Within DFT-PBEsol, NbWCo2BC (Pmc21) is found to have an incompressibility of 343 GPa.
Within r2SCAN+rVV10, CsNdS2 (cesium neodymium sulfide) (#166) is found to have an incompressibility of 44 GPa.
Within DFT-r2SCAN, the Na-Sr-Ag compound NaSrAg (#63) is found to have an incompressibility of 16 GPa.
Within DFT-PBEsol, RhTe (rhodium telluride) (#164) is found to have an incompressibility of 48 GPa.